Simulation summary

| Crystal | Case | Functional | Remark | Highest-frequency H vibrational mode (harmonic) [1/cm] | QTAIM charge of H [e] |
|---|---|---|---|---|---|
| an O vacancy holding one H in amorphous InGaZnO4 (cooled at 270 K/ps) | charge -1, with H bonded to Ga at 1.67 Å, Ga at 1.73 Å, and 2.56 Å from the nearest O | DFT-r2SCAN | a learned potential made the glass; this method's wavenumbers just missed their lab check | 1791 | -0.48 |